Simulation summary

Ti2SnO6 in #162 was studied in Boltzmann equation in r²SCAN, where its relative coherence contribution to the lattice thermal conductivity at 300 K (BTE, r2SCAN) equals 7.95 %, its lattice thermal conductivity anisotropy κ_max/κ_min at 300 K (r2SCAN) equals 1.03, its lattice thermal conductivity along the least conductive direction at 300 K (r2SCAN) equals 7.73 W m-1 K-1, its mode-averaged phonon linewidth normalized by frequency at 300 K with the r2SCAN meta-GGA equals 5.7 % and its average lattice thermal conductivity at 300 K from the Boltzmann transport equation with r2SCAN equals 7.90 W m-1 K-1.
RbLiSe in P4/nmm was studied in Boltzmann equation in r²SCAN+rVV10, where its relative coherence contribution to the lattice thermal conductivity at 300 K (BTE, r2SCAN) equals 3.59 %, its max-to-min anisotropy ratio of the phonon thermal conductivity at 300 K from r²SCAN BTE calculations equals 1.92, its 300 K lattice thermal conductivity (LTC) in the lowest-κ direction from r2SCAN Boltzmann transport calculations equals 1.44 W m-1 K-1, its mean fractional phonon linewidth at T = 300 K from r²SCAN Boltzmann transport calculations equals 2.64 % and its mean phonon thermal conductivity κ_ph at 300 K calculated using r2SCAN with van der Waals corrections equals 2.3 W m-1 K-1.